{"formula": "hexagonal Zr2NiP2 (10-14)", "sg": "P63/mmc, #194", "case": "P termination above Zr", "xc": "r2SCAN", "work function [eV]": 3.96}
{"formula": "orthorhombic ScNbCo2Bi2 (001)", "sg": "Pmn21, #31", "case": "Co termination above ScBi, from the bulk band edges", "xc": "HSE06", "ionization potential [eV]": 4.08}